r2SCAN+rVV10//rev-vdW-DF2 predicts that Ir(C2H4)2(acac) adsorbed on the (211) facet of iridium precovered with 7.7 NH per square nanometre (1.82 nm² cell, acac: acetylacetonate) (remark: the same calculation in rev-vdW-DF2 missed its lab check on clean surfaces; it may split as it lands; it binds differently on the clean surface) has a weakening of adsorption relative to the clean surface (positive if weaker) of 2.15 eV.
HSE06 ΔSCF on r2SCAN geometries predicts that a zirconium–sulfur defect pair (Zr_Si–S_O) in α-quartz SiO2 (space group P3221) (charge +2, atom: S with 1 O at 1.78 Å, 1 Si at 2.15 Å and 1 Zr at 3.02 Å, part of the defect) (remark: such values missed their lab check, which had only other elements) has a S 2p core-level binding energy shift relative to substitutional S on the O site in charge state 0 of 3.79 eV.
LAK with a full core hole on r2SCAN geometries predicts that an O atom (neighbours Ga at 1.86 Å (which has 4 O), In at 2.09 Å (5 O), Ga at 2.12 Å (5 O), In at 2.26 Å (6 O)) in amorphous In-Ga-O with In:Ga = 1:2 (defect-free, quenched sample 4, 1 eV broadening, energy scale calibrated to ZnO's measured peak) (remark: not checked against measurements; a learned potential made the glass) has an oxygen K-edge photoabsorption cross section at peak 1 of 4 of 1.00 Mb, an O K-edge XAS peak cross-section (peak 2 of 4) of 0.80 Mb, a peak absorption cross section σ_peak at the oxygen K edge (3rd peak out of 4) of 0.89 Mb and a cross section at the 4th of 4 maxima in the O K-edge XANES of 0.36 Mb.
a collision-limit estimate on PBE0-D3(BJ) predicts that the gas-phase reaction MgCp(SiMe3) → MgCp + SiMe3 (remark: not checked against measurements) has a log10 k∞ (s⁻¹), upper bound, 400 °C of 0.0.
PBEsol on HSE06 geometries gives a copper–sulfur defect pair (Cu_i–S_O) in monoclinic HfO2 (charge +2, spin 1/2, on the O site with 3 Hf at a mean 2.08 Å, about C1 symmetry, nucleus: O with 3 Hf at 2.08 to 2.10 Å, 4.67 Å from the atom with the most spin) an isotropic part of the ¹⁷O hyperfine tensor of -5.63 MHz, an A_dip(¹⁷O) (A∥ = A_iso + 2A_dip) of -3.83 MHz, a ¹⁷O quadrupole coupling constant of -0.95 MHz and a net spin within the atom's Voronoi cell of 0.025 electrons.
B3LYP-D4/C-PCM with no outer waters predicts that [Mg(H3SiO4)(OH)(H2O)4](aq) (octahedral, singlet, ligand bound by 1 O, protonated at O ×3; ligand, in any protonation state: silicate) has a d(O–H) of the most positively charged hydrogen of 0.970 Å, a zero-point energy of 413.3 kJ mol⁻¹ and a Mg coordination number of 6.
r2SCAN+rVV10 predicts that the etch step *Y + *OH + HCl(g) → *Y-Cl + H2O(g) (HCl turning OH into H2O; once the site has reacted with 1 HCl) on bare bixbyite Y2O3(111) (1.94 nm² cell) (remark: charges from the smooth valence density) has a Bader charge QB (reacting O, TS) of -1.38 e, a Bader charge QB (reacting Cl, TS) of -0.55 e and a Bader charge QB (reacting H, TS) of 0.44 e.
HSE06-D3(BJ)//r2SCAN+rVV10 predicts that the etch step (*Ge)(*Si)(*SiH)GeH + HCl(g) → (*Ge)(*Si)GeHCl + *SiH2 (HCl breaking the Ge-Si dimer bond) on H/Si0.5Ge0.5(100)-(2×1) at a coverage of one H on each dimer atom (at the Ge that starts bonded to H at 1.54, Si at 2.40, Si at 2.46 and Ge at 2.44 Å, whose 2.46 Å bond breaks, 1.22 nm² cell) (remark: r2SCAN+rVV10 missed its lab check on barriers; a lower path may exist; one random arrangement of the alloy) has an activation energy from the adsorbed state of 1.59 eV, an energy of the transition state with respect to the infinitely separated reactants of 1.34 eV, a reverse activation barrier of 2.03 eV and an overall energy barrier (largest rise from any state to a later one) of 1.59 eV.
rev-vdW-DF2 predicts that the band of the O-H stretch of OH bonded to Hf (3 modes per cell) at the reacting site before the step O-H* + O-Hf(OH)3* → (O)2Hf(OH)2* + H2O (earlier: HfCl4 binds at O-H and loses Cl as HCl, then H2O replaces the grafted group's Cl with OH, releasing HCl (three times)) on hydroxylated α-Al2O3(0001) surface with 15.3 bridging OH groups per nm² (1.4 nm² cell) has an average length of the stretching bonds of 0.969 Å.
DFT-r2SCAN predicts that iridium at an interstitial site (Ir_i) in TiN (space group Fm-3m) (remark: not checked against measurements) has an Ir defect formation energy (reference: elemental bulk Ir) of 10.85 eV.
ωB97X-D3(BJ) predicts that the bimolecular gas-phase exchange SiF3CH3 + Al(CH3)3 → SiF2(CH3)2 + Al(CH3)2F has a ΔSr(T = 298 K, P = 1 bar) of 9.6 J/(mol K) and a vibrational zero-point term in ΔrH of 2.9 kJ mol⁻¹.
DFT-r2SCAN gives one additional B atom incorporated in an amorphous WSi2 matrix (mean over cells, without zero-point energy) (remark: not checked against measurements; a site's energy may be too low, if the glass itself settled; the glass itself settled at a site, which makes this unsure; a most stable site has a host atom moved to another place, and a lower one may have been missed; a learned potential made the glass) an Es at the most stable site per atom (α-rhombohedral B reference) of -0.17 eV.
r2SCAN with a full core hole predicts that an O atom (neighbours Ga at 1.86 Å (which has 4 O), In at 2.16 Å (6 O), In at 2.16 Å (6 O)) in amorphous In-Ga-O with In:Ga = 2:1 (defect-free, quenched sample 1, rearranged to a lower form, 1 eV broadening, energy scale calibrated to ZnO's measured peak) (remark: not checked against measurements; a learned potential made the glass) has an oxygen K-edge photoabsorption cross section at peak 1 of 5 of 1.10 Mb, an O K-edge XAS peak cross-section (peak 2 of 5) of 0.82 Mb, a peak absorption cross section σ_peak at the oxygen K edge (3rd peak out of 5) of 0.48 Mb, a cross section at the 4th of 5 maxima in the O K-edge XANES of 0.53 Mb and a cross section at the 5th of 5 maxima in the O K-edge XANES of 0.51 Mb.
r2SCAN on HSE06 geometries predicts that a technetium substitutional on titanium (Tc_Ti) in rutile TiO2 (charge +1, spin 1, about C2 symmetry, nucleus: O with 2 Ti at 1.95 to 1.96 Å and 1 Tc at 1.99 Å, 1.99 Å from the atom with the most spin, mean of 2 alike) (remark: the sign means little, as η is near 1) has a ¹⁷O quadrupole coupling constant of -2.75 MHz.
r2SCAN+rVV10 predicts that an isolated F atom on free-standing pristine single-layer 1H-WSe2 (remark: r2SCAN+rVV10 missed the one such barrier measured; the atom probably desorbs more easily than it passes) has a penetration barrier through the sheet from the landing site of 3.08 eV.
transition-state theory on RPBE with PBEsol's prefactor gives an isolated Zr adatom at the A step of stepped Rh(111) (square microfacet) (remark: the same calculation in r2SCAN+rVV10 missed its lab check on barriers; the prefactor is assumed, and may be tenfold off) an interlayer mass-transport rate per path, exchange mechanism, downward, at 25 °C of 1.2e+07 s⁻¹, an interlayer mass-transport rate per path, exchange mechanism, downward, at 100 °C of 1.4e+08 s⁻¹, an interlayer mass-transport rate per path, exchange mechanism, downward, at 250 °C of 2.2e+09 s⁻¹ and an interlayer mass-transport rate per path, exchange mechanism, downward, at 400 °C of 1e+10 s⁻¹.
PBEsol on r2SCAN geometries gives dissolved Zr in Ni3Si (space group Pm-3m) (rich limits set by the pure elements or spontaneous vacancies, ignoring other compounds) (remark: the same calculation in r2SCAN missed its lab check) an equilibrium activation energy for diffusion by the Ni vacancy mechanism, relative to its most stable site (Ni-rich limit) of 4.57 eV and a Q (V_Ni mechanism, equilibrium, Si-rich, from the most stable site) of 1.66 eV.
HSE06 on r2SCAN geometries gives an In atom (neighbours O at 2.05, 2.14, 2.15 and 2.22 Å; nearest metal Zn at 2.91 Å; 2.17 Å from the defect) with the most spin in its sphere at an O vacancy with one H 3.1 Å away (charge 0; as H on metal; the missing O was bonded to 3 In and 1 Zn; the metals nearest to the vacant site are In at 1.8 Å, In at 2.2 Å, In at 2.2 Å, In at 3.4 Å and In at 3.5 Å) in amorphous In-Zn oxide (In:Zn = 2:1) (remark: not checked against measurements; a learned potential made the glass; the structure isn't a minimum in HSE06; this method's Ga and In couplings were 30 to 70% too small in two measured radicals; the isotropic part lacks core polarization; this form is never the stable one in HSE06) an isotropic hyperfine interaction with the indium-115 nucleus of 1027 MHz, a ¹¹⁵In hyperfine coupling tensor principal component (smallest in magnitude) of 950 MHz, a ¹¹⁵In hyperfine interaction along the principal axis of second-strongest coupling of 951 MHz and a principal value of A(¹¹⁵In) with the largest magnitude of 1181 MHz.
DD-r2SCAN predicts that a nitrogen substitutional on oxygen (N_O) in ZrSiO4 (space group I41/amd) (net spin 1 μB at charge +2 and 0 μB at charge +1, in a metastable form at charge +2) (remark: one charge is never the lowest (negative U); the same atoms are lower as another defect; such values missed their lab check) has a PL FWHM (0 K, electron capture, initial charge +2) of 0.68 eV.
rev-vdW-DF2 gives the band of the C-C stretch of CH3 bonded to C (mixed with the N-C stretch of CH2 bonded to C and N; the 3rd highest in wavenumber of 3 such; one mode per cell) at the reacting site after the step Hf(NEtMe)4 → Hf(NEtMe)3* + NEtMe* on clean Ge(100)-p(2×2) with buckled dimers (1.3 nm² cell) (remark: the product may have lower forms) an average length of the stretching bonds of 1.533 Å.
DFT-r2SCAN predicts that an O atom (bonded to 3 Ga; 2.92 Å from the defect) at an O vacancy with one H 2.1 Å away (charge -1; as H on metal; the missing O was bonded to 3 Ga; the metals nearest to the vacant site are Ga at 1.4 Å, Ga at 1.6 Å, Ga at 2.2 Å, Ga at 3.2 Å and Ga at 3.6 Å) in non-crystalline Ga2O3 (remark: not checked against measurements; a learned potential made the glass; metals trap two of the electrons; without the cell's charged background, about 0.2 eV higher per unit of positive charge; with the core hole its sign may differ) has a ΔEB(O 1s, initial state) with respect to the pristine-film O average of -0.17 eV and an initial-state chemical shift of the O 1s XPS binding energy from the same atom's defect-free value of 0.07 eV.
DFT (LDA) predicts that polar orthorhombic (Pca21) HfO2 with Er on 6.25% of the cation sites and compensating vacancies on 1.56% of the O sites ((001) film at 0% biaxial strain, one quasi-random Hf30Er2O63 cell, uniform polarization reversal through the tetragonal structure) (remark: the same calculation in r2SCAN+rVV10 missed its lab check; the tetragonal structure is no minimum here, so the path may pass by others; real films switch at far lower fields) has an intrinsic coercive field from the maximum slope of the switching path, forward of 13.9 MV/cm and an intrinsic coercive field from the maximum slope of the switching path, backward of 12.5 MV/cm.
optB88-vdW//rev-vdW-DF2 predicts that AlH2Cl adsorbed on Al/Cu-terminated θ-CuAl2(101) (remark: the same calculation in rev-vdW-DF2 missed its lab check on binding energies) has a free energy of adsorption with harmonic vibrational contributions at 200 °C and 10 Pa of -0.21 eV, a free energy of adsorption with harmonic vibrational contributions at 300 °C and 10 Pa of 0.05 eV and a free energy of adsorption with harmonic vibrational contributions at 400 °C and 10 Pa of 0.30 eV.
ωB97M-V//ωB97X-D3(BJ) gives gaseous Nb(O)H(OiPr)2 (name: hydridodiisopropoxooxoniobium) (remark: not checked against measurements) a vertical ionisation energy (VIE) of 10.35 eV, an adiabatic ionization energy (rearranged cation) of 7.01 eV, an adiabatic electron affinity (EA_a) of 0.58 eV and a first VDE of the corresponding monoanion of 1.39 eV.
rev-vdW-DF2 predicts that the dissociation of adsorbed SiCl2CH3 into adsorbed SiClCH3 and Cl on the Co/Si-terminated CoSi2(110) surface has a Si-Cl separation at the saddle point for the dissociating bond of 3.11 Å, an imaginary frequency of the transition state (magnitude, rigid slab) of 18 1/cm, a net adsorbate charge at the transition state from Bader analysis of -0.28 e and a ZPE correction to Ea,fwd of -0.01 eV.
DFT-r2SCAN predicts that a Zn atom (bonded to 4 O at 1.91 to 2.05 Å) in amorphous Ga-Zn oxide (Ga:Zn = 1:5) (defect-free, quenched sample 7) (remark: such values missed their lab check; a learned potential made the glass) has a C_Q(⁶⁷Zn) of 22.3 MHz and an electric-field-gradient (EFG) asymmetry η of 0.70.
binary-encounter-Bethe (BEB) theory on G0W0 levels//ωB97X-D3(BJ) predicts that gaseous ZnCl2 (name: zinc dichloride) (remark: not checked against measurements) has a 12 eV total electron ionisation (EI) cross-section of 0.0195 Å², a 15 eV total electron ionisation (EI) cross-section of 1.23 Å², a 20 eV total electron ionisation (EI) cross-section of 3.39 Å², a 30 eV total electron ionisation (EI) cross-section of 6.37 Å², a 50 eV total electron ionisation (EI) cross-section of 8.83 Å² and a 70 eV total electron ionisation (EI) cross-section of 9.37 Å².
HISS gives Al vacancy close to the Al0.25Ga0.75N(0001)/Al2O3 interface (4.1 Å into the Al0.25Ga0.75N from interface 2, the N face, (000-1), of Al0.25Ga0.75N against Al2O3, at a site bonded to 4 N) (remark: one site in one model; the defect moves or rebonds away from this site; the same calculation in HSE06 missed its lab check) an energy of the +3/0 transition level relative to the valence-band edge of Al0.25Ga0.75N of 1.21 eV.
r2SCAN+rVV10//rev-vdW-DF2 predicts that the reaction Ru(Me-amd)2(CO)2* → Ru(Me-amd)2(CO)* + CO* on Ru(0001) precovered with 1.9 Me-amd per nm² (1.59 nm² cell, Me-amd: N,N'-dimethylacetamidinate) (remark: the same calculation in rev-vdW-DF2 missed its lab check on clean surfaces' barriers; no saddle, as the path falls straight to the products) has an energy barrier of the proposed pathway from the adsorbed reactant of 0.03 eV and an apparent barrier along the proposed path, referenced to the gas-phase reactant of -4.21 eV.
rev-vdW-DF2 predicts that the reaction WOCl4* → WOCl3* + Cl* on Si-terminated tetragonal WSi2(112) precovered with 12.1 O per nm² (1.24 nm² cell) (remark: this method puts whole depositions too far uphill; the surface itself rearranges; it may split as it lands; the layer rearranges into a higher form than its reference, and a lower one may exist; an adsorbed state may be short-lived; may include a further rebuilding of the surface) has a ΔE of reaction with adsorbates at infinite separation of 0.63 eV.
B3LYP-D4/C-PCM gives the intermediate in the aqueous oxidation of the Ge-Ge bond of Ge(OH)2-Ge on an edge of a ten-atom cage cut from germanium and capped with H, as on a (100) face (a cluster model of germanium) by HO2⁻ (3 further explicit waters, etchant at 1 mol/L, multistep oxidation; at this point: adduct) a distance between the central Ge and the leaving Ge of 2.464 Å.
binary-encounter-Bethe (BEB) theory on G0W0 levels//ωB97X-D3(BJ) gives gaseous CFBr (name: bromofluoromethylene) (remark: not checked against measurements) a Maxwell-averaged electron ionisation rate coefficient ⟨σv⟩ at Te = 2 eV of 1.4e-16 m³/s, a Maxwell-averaged electron ionisation rate coefficient ⟨σv⟩ at Te = 3 eV of 1.3e-15 m³/s, a Maxwell-averaged electron ionisation rate coefficient ⟨σv⟩ at Te = 5 eV of 8.8e-15 m³/s and a Maxwell-averaged electron ionisation rate coefficient ⟨σv⟩ at Te = 10 eV of 4.6e-14 m³/s.